Computed values

Sr3Sc2O7 (I4/mmm) by MACE-MPA-0 (machine-learned potential) -> VRH shear modulus G 41.85 GPa, Young's modulus (Voigt–Reuss–Hill average) 111.1 GPa, second-order elastic constant C11 208.9 GPa, second-order elastic constant C12 57.03 GPa, second-order elastic constant C13 60.36 GPa, second-order elastic constant C33 191.7 GPa
cobalt monosilicide (CoSi) (Immm, no. 71), sheared by +2.25% between the [010] and [001] axes by PBEsol -> calculated bandgap 0.00 eV
zinc-blende ZnTe, sheared by +4.5% between the [110] and [001] axes by PBEsol -> energy relative to the unstrained structure 5.703 meV/atom, shear stress τ 1.450 GPa
WPd3 (I4/mmm), at 10 GPa by HSE06 -> density of electronic states g(E) within roughly 0.2 eV on either side of the Fermi level 0.472 states/eV per atom, ⟨v_F⟩ 5.456 10⁵ m/s
WV2C3 (Cm, no. 8) by r2SCAN (remark: doubtful) -> bulk resistivity at room temperature 91.6 micro-ohm cm
V5Ru (Cmmm) by HSE03+SOC -> density of electronic states g(E) within roughly 0.2 eV on either side of the Fermi level 0.755 states/eV per atom
TiGaB (P-6m2, no. 187), (0001)-plane biaxial strain: +1% by HSE06 -> volume per atom 12.3 Å³/atom
LiScC (F-43m, no. 216) by PBEsol -> lowest zone-center optical phonon frequency (negative if imaginary) 463.1 cm⁻¹, n_e − n_o 0.000
BiAsSe (C2/m) by r²SCAN+D3(BJ) -> lowest zone-center optical phonon frequency (negative if imaginary) -25.13 cm⁻¹
Al3B2Sb5 (Imm2, no. 44) by PBEsol+D3(BJ) -> calculated bandgap 0.30 eV
NaRhF6 (R-3, no. 148), (0001)-plane biaxial strain: -1.6% by PBEsol -> magnetization M 0.25 Bohr magnetons per atom
AlBN2 (Pm, no. 6), (100) in-plane biaxial strain of +1.5%, no out-of-plane cell relaxation by r²SCAN+rVV10 -> mean NN distance 1.542 Å, shortest center-to-vertex distance in the N coordination polyhedron 1.375 Å, longest N–X distance (X = first-shell neighbor) 1.633 Å
Pb2Cd2S3Te (Cm), +1.6% uniaxial strain along [010], other dimensions held by HSE06 -> mean NN distance 2.729 Å, shortest center-to-vertex distance in the Te coordination polyhedron 2.889 Å, longest Te–X distance (X = first-shell neighbor) 3.472 Å
EuPtSn2Si (I4mm, no. 107) by PBEsol -> spin polarisation in the vicinity of the Fermi level 56.51 %, VRH shear modulus G 31.97 GPa, Young's modulus (Voigt–Reuss–Hill average) 85.26 GPa, second-order elastic constant C11 123.5 GPa, second-order elastic constant C12 56.60 GPa, second-order elastic constant C13 70.00 GPa
Pb3SO4I2 (Amm2) by r2SCAN (remark: doubtful) -> harmonic mean of the directional hole effective masses 1.175 m0
cadmium diphosphide (CdP2) (Pna2_1, no. 33), (001) in-plane biaxial strain of +2.4%, no out-of-plane cell relaxation by PBEsol -> energy relative to the unstrained structure 11.58 meV/atom, mean in-plane stress σ_∥ (positive = tensile) 3.206 GPa
ZrRuFeSn (F-43m, no. 216) by r2SCAN (remark: without LO-TO splitting) -> highest-frequency Γ mode without LO–TO splitting 230 cm⁻¹
Ge3SbGaTe6 (R3m) by vdW-DF3-opt1 -> volume per atom 27.8 Å³/atom
RuAgZn2 (P4/mmm, no. 123), constrained to the RuCuZn2 lattice by HSE06 -> lowest zone-center optical phonon frequency (negative if imaginary) 135.1 cm⁻¹
La4CuIn3 (Pmm2) by HSE06 -> density of electronic states g(E) within roughly 0.2 eV on either side of the Fermi level 0.706 states/eV per atom
MgPbZnSe3 (P3m1) by r2SCAN (remark: without LO-TO splitting) -> highest-frequency Γ mode without LO–TO splitting 288 cm⁻¹
alpha-PbO2-type GeO2 (Pbcn), +1.5% biaxial strain in the (001) plane by rigid-ion Morse (force field) -> energy relative to the unstrained structure 5.528 meV/atom, mean in-plane stress σ_∥ (positive = tensile) 6.062 GPa
ordered In0.5Ga0.5As0.25P0.5Sb0.25 (P2, no. 3) by HSE06 -> calculated bandgap 0.61 eV
Cu6ZnGa (P-6m2, no. 187) by SCAN+rVV10 -> calculated bandgap 0.00 eV